Simulation summary

| Formula | Theory | Remark | Result |
|---|---|---|---|
| substitutional H on an O site in amorphous indium gallium oxide (In/Ga = 1/5) | HISS | a learned potential made the glass; not checked against measurements; leaves out levels buried in the valence band; some of its traps are shallow in r2SCAN, and may ionise in a larger cell | standard deviation over sites of the filled Kohn-Sham defect level (charge -1) 0.47 eV |
| gas-phase dissociative electron attachment e⁻ + GaMe2(SiCl3) → GaMe2⁻ + SiCl3 | PBE0-D3(BJ)//ωB97X-D3(BJ) | not checked against measurements | thermochemical threshold energy at 0 K 2.15 eV |